Simulation summary

monoclinic ZrO2, substitutional Al on the Zr site next to an O vacancy (Al_{Zr}–V_{O}), charge +2, spin 1/2, on the O site with 3 Zr at a mean 2.09 Å, about C1 symmetry, nucleus: Zr with 6 O at 2.02 to 2.22 Å, 2.15 Å from the atom with the most spin by DD-PBE0 on HSE06 geometries (remark: the isotropic part is numerically unsure by about 3 MHz; the isotropic part lacks core polarization) -> ⁹¹Zr isotropic hyperfine coupling constant 13.3 MHz